Simulation summary

Al<sub>2</sub>O<sub>7</sub>Si<sub>2</sub> (space group C2/m), (010) slab, thickness t = 12.2 Å / LDA / electron affinity χ 3.15 eV
Zr3SSe5 (space group P31m), sheet, 1 layer / rev-vdW-DF2 / electron affinity χ 5.34 eV
O<sub>3</sub>OsSr (space group C2/m), (001) slab, thickness t = 8.2 Å / r2SCAN+rVV10 / electron affinity χ 4.07 eV
chalcopyrite CuBSe2 (space group I-42d), (110) surface, 3.7 Å film / PBEsol / electron affinity χ 3.79 eV
C<sub>2</sub>Ge<sub>3</sub> (space group Imm2), (110) slab, thickness t = 8.1 Å / PBEsol / electron affinity χ 4.56 eV
ordered MoSe<sub>1.75</sub>S<sub>0.25</sub> (space group R3m), isolated sheet, 1L nanosheet / LDA (remark: doubtful) / electron affinity χ 3.87 eV
Pb<sub>5</sub>S<sub>7</sub>Sn<sub>2</sub> (space group P-1), (010) slab, thickness t = 13.0 Å / rev-vdW-DF2 / electron affinity χ 3.72 eV
PtS<sub>5</sub>SeSn<sub>2</sub> (space group Cm), isolated sheet, 1L nanosheet / MS-B86bl (remark: doubtful) / electron affinity χ 4.47 eV
MgHfO3 (space group R-3), (10-11) surface, 4.4 Å film / r2SCAN+D3(BJ) / electron affinity χ 1.17 eV
LiNa<sub>3</sub>O<sub>5</sub>W (space group P-1), (001) slab, thickness t = 14.1 Å / r2SCAN / electron affinity χ 1.04 eV
F<sub>4</sub>Fr<sub>2</sub>Mg (space group I4/mmm), (100) slab, thickness t = 10.5 Å / HISS / electron affinity χ 1.24 eV
AgS<sub>2</sub> (space group Fmmm), isolated sheet, 1L nanosheet / r2SCAN+D3(BJ) / electron affinity χ 5.11 eV
CuGeO<sub>3</sub> (space group P2<sub>1</sub>/c), (010) slab, thickness t = 13.5 Å / HSE06 / electron affinity χ 5.03 eV
BaSiF6 (space group R-3m), (11-20) surface, 10.8 Å film / r2SCAN / electron affinity χ 0.95 eV
GeMgO<sub>6</sub>Y<sub>2</sub> (space group R-3), (11-20) slab, thickness t = 5.4 Å / r2SCAN / electron affinity χ 2.66 eV
LiAg3Cl4 (space group I-42m), (100) surface, 8.7 Å film / r2SCAN / electron affinity χ 5.10 eV